Computed values

TiTa3N4 (titanium tantalum nitride) [No. 187], dilute solid solution of copper / r2SCAN / Cu solution energy E_sol: 1.63 eV / copper solution energy E_sol at saturation: 1.63 eV / lattice volume change per dissolved copper atom: 0.8 Å³ / enthalpy of solution at saturation relative to that from the pure element: 0.00 eV
ScHf4N4 (scandium hafnium nitride) [No. 12] / r2SCAN / formation energy per atom: -1.78 eV atom⁻¹
KYHgTe3 (potassium yttrium mercury telluride) [No. 63] / r2SCAN+rVV10 / shear modulus G: 12 GPa / modulus of elasticity in tension: 32 GPa
PbBi6O4(PO4)4 [No. 2] / HSE06 / calculated Eg^dir: 4.85 eV / density: 7.29 g/cm^3 / signed distance to the hull of all other phases (positive above): -14 meV atom⁻¹
Ca-Ni-Ir compound CaNiIr [No. 74], (001) slab, no spin / PBEsol / surface energy γ: 1.58 J/m²
Y5ZrN6 (yttrium zirconium nitride) [No. 194] / r2SCAN / shear modulus G: 126 GPa / modulus of elasticity in tension: 307 GPa
CdAl4O7 (cadmium aluminum oxide) [No. 15] / G0W0 from r2SCAN (with r2SCAN's spin-orbit coupling added) / calculated minimum direct band gap (G0W0+SOC): 6.15 eV / calculated energy of the minimum direct gap above Eg in G₀W₀ with SO coupling: 0.02 eV
GeSiHCl [No. 156] / r2SCAN / formation energy per atom: -0.36 eV atom⁻¹
Bi6O8Te [R-3] / r2SCAN / formation energy per atom: -1.14 eV atom⁻¹
CdZnSn2O6 [R-3] / the study of doping limits (r2SCAN, against HSE06's band edges) / p-type Fermi-level pinning energy above the valence-band maximum: 2.02 eV / EC − EF at the n-type doping limit: -1.01 eV
AgNiO2 [P21/m] / r2SCAN / density: 7.19 g/cm^3 / E_coh per atom: 4.05 eV atom⁻¹ / N(EF): 0.048 per eV per atom
Ta4V2Re4O29 (tantalum vanadium rhenium oxide) [No. 5] / HSE06 / calculated Eg^dir: 2.85 eV
ordered LiSrGa0.5Al0.5N2 [No. 2] / an estimate of Ce³⁺'s light (r2SCAN+U ΔSCF and a learned potential's force constants, scaled to measurement) / predicted energy of the 5d–4f luminescence of Ce³⁺: 1.54 eV
CaMgP8 [P-1] / r2SCAN+rVV10 / hydrogenic donor binding energy: 53.0 meV / effective Bohr radius of a hydrogenic donor: 10.1 Å / effective static dielectric constant seen by a point charge: 13.4
Mg3Pd20Si6 (magnesium palladium silicide) [No. 225] / r2SCAN / shear modulus G: 48 GPa / modulus of elasticity in tension: 130 GPa
Fe-Pt-Au compound Fe5Pt4Au [No. 83], (110) slab / r2SCAN / E_vac − EF: 4.48 eV